DFT results

When SrMgO2 in P3_121 (lattice parameters set to BaMgO2 values) is calculated with DSH, the computed lowest direct band-gap energy E_dir is 6.179 eV.

We ran DD-r²SCANH on In4AlGaN6 in Pm ([100] axis strained uniaxially by -1%) and found that its computed lowest direct band-gap energy E_dir is 1.493 eV.

We ran HSE06 on LiYOS in P4/nmm and found that its computed lowest direct band-gap energy E_dir is 4.080 eV.

When ZnSbO2I in P21/m is calculated with HSE06 (remark: doubtful: it relaxed to a cell whose proportions differ from the given one's by over 8%), the computed lowest direct band-gap energy E_dir is 2.901 eV, the hole effective mass (harmonic mean over directions) is 0.878 m_0, the Voigt–Reuss–Hill shear modulus is 11.55 GPa, the Hill Young's modulus EH is 28.33 GPa, the ν_VRH is 0.226 and the longitudinal wave speed cL in a polycrystal is 2.532 km s⁻¹.

We ran vdW-DF-cx on CdAl4P4Te in R3m ([11-20] axis strained by +2%, remaining dimensions unchanged) and found that its computed lowest direct band-gap energy E_dir is 0.758 eV.

When BTe in Fmm2 is calculated with rev-vdW-DF2, the computed lowest direct band-gap energy E_dir is 2.249 eV.

In experiments on unstrained SiC (3C, F-43m), the smallest direct gap is 6.0 eV (298 K). We ran GFN1-xTB (tight binding) on 4H-carborundum in P6_3mc (-3.6% biaxial strain parallel to (0001), zero out-of-plane strain) and found that its computed lowest direct band-gap energy E_dir is 3.032 eV.

When AgPS in Pnma (at a pressure of 1.5 GPa) is calculated with HSE06, the computed lowest direct band-gap energy E_dir is 1.026 eV.

When stannite Ag2CdSnSe4 is calculated with HSE06, the computed lowest direct band-gap energy E_dir is 0.715 eV.

We ran DSH on InGaSTe in Pm (ε_biax = +1% in the (001) plane) and found that its computed lowest direct band-gap energy E_dir is 1.808 eV.

We ran HSE06 on cristobalite-type AlPO4 in I-4 (-2% biaxial strain in the (001) plane) and found that its computed lowest direct band-gap energy E_dir is 7.641 eV, its energy difference ΔE with respect to the unstrained lattice is 1.986 meV/atom and its ⟨σ∥⟩ (tension positive) is -0.738 GPa.

We ran vdW-DF-cx on K2Cs2SSe in P4mm and found that its computed lowest direct band-gap energy E_dir is 1.962 eV.